When IrCoFe2 (space group Imm2, No. 44) is calculated with r2SCAN+rVV10, the formation energy is -0.15 eV/atom.
We ran r2SCAN+D4 on P4O6S4 (space group I-4c2, No. 120) and found that its formation energy is -1.35 eV/atom.
When BaSnAs2O8 (space group P321, No. 150) is calculated with r²SCAN, the formation energy is -1.86 eV/atom.
We ran r²SCAN on Zr3Sc2Lu2O12 (space group P1, No. 1) and found that its formation energy is -3.79 eV/atom.